With r²SCAN, we obtain for hexagonal Mn$_{4}$AuGeC$_{2}$ (space group P-6m2) an average partial charge on manganese by Bader partitioning of 0.96 e, an average partial charge on gold by Bader partitioning of -0.64 e, an average partial charge on germanium by Bader partitioning of -0.46 e and an average partial charge on carbon by Bader partitioning of -1.38 e.
With r²SCAN, we obtain for tetragonal W$_{2}$Fe$_{5}$AlB$_{2}$ (space group P4/mbm) an average partial charge on tungsten by Bader partitioning of 0.76 e, an average partial charge on iron by Bader partitioning of -0.46 e, an average partial charge on aluminum by Bader partitioning of 2.00 e and an average partial charge on boron by Bader partitioning of -0.61 e.
With r2SCAN+rVV10, we obtain for C8H8O2S2 (space group P-1) an average partial charge on carbon by Bader partitioning of 0.14 e, an average partial charge on hydrogen by Bader partitioning of 0.10 e, an average partial charge on oxygen by Bader partitioning of -1.17 e and an average partial charge on sulfur by Bader partitioning of 0.24 e.
With r²SCAN, we obtain for hexagonal Nb$_{2}$RuGa$_{3}$ (space group P6$_{3}$/mmc) an average partial charge on niobium by Bader partitioning of 0.83 e, an average partial charge on ruthenium by Bader partitioning of -1.17 e and an average partial charge on gallium by Bader partitioning of -0.16 e.
With r²SCAN, we obtain for trigonal PuMgBe$_{2}$H$_{8}$ (space group P-3) an average partial charge on plutonium by Bader partitioning of 1.53 e, an average partial charge on magnesium by Bader partitioning of 1.69 e, an average partial charge on beryllium by Bader partitioning of 1.62 e and an average partial charge on hydrogen by Bader partitioning of -0.81 e.
With r²SCAN, we obtain for hexagonal Nb$_{2}$V$_{3}$Pt (space group P6$_{3}$/mmc) an average partial charge on niobium by Bader partitioning of 0.76 e, an average partial charge on vanadium by Bader partitioning of 0.24 e and an average partial charge on platinum by Bader partitioning of -2.24 e.
With r²SCAN, we obtain for Pd2AuGa (space group Fmmm) an average partial charge on palladium by Bader partitioning of -0.19 e, an average partial charge on gold by Bader partitioning of -0.36 e and an average partial charge on gallium by Bader partitioning of 0.74 e.
With r2SCAN+U+rVV10, we obtain for alpha-MnCl$_{2}$·4H$_{2}$O an average partial charge on manganese by Bader partitioning of 1.57 e, an average partial charge on oxygen by Bader partitioning of -1.26 e, an average partial charge on hydrogen by Bader partitioning of 0.63 e and an average partial charge on chlorine by Bader partitioning of -0.76 e.
With r2SCAN+rVV10, we obtain for trigonal Ca2 Sb2 Yb1 (space group #164) an average partial charge on calcium by Bader partitioning of 1.37 e, an average partial charge on ytterbium by Bader partitioning of 1.36 e and an average partial charge on antimony by Bader partitioning of -2.05 e.
Calculations on monoclinic PuHfF$_{7}$ (space group P2$_{1}$) with r2SCAN+U yield an average partial charge on plutonium by Bader partitioning of 2.42 e, an average partial charge on hafnium by Bader partitioning of 2.93 e and an average partial charge on fluorine by Bader partitioning of -0.76 e.
Calculations on trigonal CsKPdF$_{6}$ (space group P3m1) with r²SCAN yield an average partial charge on cesium by Bader partitioning of 0.95 e, an average partial charge on potassium by Bader partitioning of 0.92 e, an average partial charge on palladium by Bader partitioning of 1.87 e and an average partial charge on fluorine by Bader partitioning of -0.62 e.
With r2SCAN+U, we obtain for monoclinic LaBi$_{3}$Cr$_{4}$O$_{12}$ (space group Pm) an average partial charge on lanthanum by Bader partitioning of 2.15 e, an average partial charge on bismuth by Bader partitioning of 1.97 e, an average partial charge on chromium by Bader partitioning of 1.86 e and an average partial charge on oxygen by Bader partitioning of -1.29 e.
With r2SCAN+rVV10, we obtain for monoclinic VO$_{3}$ (space group C2/m) an average partial charge on vanadium by Bader partitioning of 2.29 e and an average partial charge on oxygen by Bader partitioning of -0.76 e.
Calculations on cubic Y$_{2}$SnSe$_{4}$ (space group Fd-3m) with r2SCAN+rVV10 yield an average partial charge on yttrium by Bader partitioning of 1.97 e, an average partial charge on tin by Bader partitioning of 1.00 e and an average partial charge on selenium by Bader partitioning of -1.24 e.
Calculations on tetragonal Hf$_{2}$MnCoIr$_{2}$Al$_{2}$ (space group P-4m2) with r²SCAN yield an average partial charge on hafnium by Bader partitioning of 1.59 e, an average partial charge on manganese by Bader partitioning of 0.07 e, an average partial charge on cobalt by Bader partitioning of -0.55 e, an average partial charge on iridium by Bader partitioning of -2.98 e and an average partial charge on aluminum by Bader partitioning of 1.63 e.
Calculations on rock-salt NaBr (space group Fm-3m) with r2SCAN+rVV10 yield an average partial charge on sodium by Bader partitioning of 0.87 e and an average partial charge on bromine by Bader partitioning of -0.87 e.